Calculated properties

* ordered GaSb0.25As0.75 (P-43m), arsenic self-interstitial (As_{i}), in the growth that favours it most: r2SCAN+rVV10 with HSE06 band edges formation energy for E_F in the middle of the band gap 3.38 eV
* BN (F-43m), O migration by the interstitial mechanism, zinc-blende, charge 0: r²SCAN energy barrier for three-dimensional migration 2.12 eV